Calculated properties

Formula & Case & Functional & Remark & net Cu deposition per ALD cycle at 300 °C [atoms/nm²] \\
\hline
Cu thermal ALD on the Cu(111) surface with alternating Cu(dmap)2 and Zn(C$_2$H$_5$)$_2$ pulses, Cu(dmap)2 first & doses: 10 Pa for 2 s then 100 Pa for 10 s, with 5 s purges, dmap: 1-dimethylamino-2-propoxide & a mean-field microkinetic model on r²SCAN+rVV10//rev-vdW-DF2 (worse than guessing on published processes) & this model missed its lab check; deposition by the precursor itself is probably false at low temperatures; the precursor already loosens a ligand as it lands; the model has no sink for the precursor's carbon, so any that stays limits growth; unlimited, CVD-like growth from an endless supply of gas, off the film's composition, with solid Cu5Zn8 favoured; the co-reactant alone keeps depositing its own metal; the outcome rests on a by-product's vapour pressure, which is very unsure & 82000 \\